{"formula": "amorphous oxide with a metal composition of In:Ga:Zn = 1:3:2", "case": "96 O atoms, pristine structure from quench run 8", "xc": "LAK on r2SCAN geometries", "remark": "such values missed their lab check; a learned potential made the glass", "mean size of the quadrupole coupling C_Q of ¹⁷O (over all) [MHz]": 3.85, "mean size of the quadrupole coupling C_Q of ¹⁷O (over the 66 bonded to 3 metals) [MHz]": 4.44, "mean size of the quadrupole coupling C_Q of ¹⁷O (over the 29 bonded to 4 metals) [MHz]": 2.50}
{"formula": "amorphous oxide of In and Ga in the atomic ratio 1:2", "case": "108 O atoms, pristine structure from quench run 8", "xc": "r2SCAN with semicore states", "remark": "such values missed their lab check; a learned potential made the glass", "mean size of the quadrupole coupling C_Q of ¹⁷O (over all) [MHz]": 4.81, "mean size of the quadrupole coupling C_Q of ¹⁷O (over the 3 bonded to 2 metals) [MHz]": 4.72, "mean size of the quadrupole coupling C_Q of ¹⁷O (over the 87 bonded to 3 metals) [MHz]": 5.21, "mean size of the quadrupole coupling C_Q of ¹⁷O (over the 18 bonded to 4 metals) [MHz]": 2.94}
{"formula": "amorphous oxide of In and Zn in the atomic ratio 5:1", "case": "102 O atoms, pristine structure from quench run 4", "xc": "r2SCAN with semicore states", "remark": "such values missed their lab check; a learned potential made the glass", "mean size of the quadrupole coupling C_Q of ¹⁷O (over all) [MHz]": 3.01, "mean size of the quadrupole coupling C_Q of ¹⁷O (over the 26 bonded to 3 metals) [MHz]": 4.48, "mean size of the quadrupole coupling C_Q of ¹⁷O (over the 74 bonded to 4 metals) [MHz]": 2.50}
{"formula": "amorphous oxide with a metal composition of In:Ga:Zn = 1:4:1", "case": "102 O atoms, pristine structure from quench run 8", "xc": "LAK on r2SCAN geometries", "remark": "such values missed their lab check; a learned potential made the glass", "mean size of the quadrupole coupling C_Q of ¹⁷O (over all) [MHz]": 4.25, "mean size of the quadrupole coupling C_Q of ¹⁷O (over the 77 bonded to 3 metals) [MHz]": 4.77, "mean size of the quadrupole coupling C_Q of ¹⁷O (over the 25 bonded to 4 metals) [MHz]": 2.64}
{"formula": "amorphous oxide of Ga and Zn in the atomic ratio 5:1", "case": "102 O atoms, pristine structure from quench run 7", "xc": "r2SCAN with semicore states", "remark": "such values missed their lab check; a learned potential made the glass", "mean size of the quadrupole coupling C_Q of ¹⁷O (over all) [MHz]": 5.24, "mean size of the quadrupole coupling C_Q of ¹⁷O (over the 92 bonded to 3 metals) [MHz]": 5.44, "mean size of the quadrupole coupling C_Q of ¹⁷O (over the 9 bonded to 4 metals) [MHz]": 3.17}